elementary step (CH₃)₂NNH₂* → N(CH₃)₂* + NH₂* over Ru(0001) at a PhEt precoverage of 1.3 per nm², 1.59 nm² cell, PhEt: ethylbenzene by rev-vdW-DF2 -> N–N distance at the transition state (breaking bond) 1.88 angstrom, imaginary frequency of the transition state (magnitude, rigid slab) 380 1/cm, Bader charge on the adsorbate in the transition state (net) -0.15 e, ΔE_ZPE‡ for the forward reaction -0.10 eV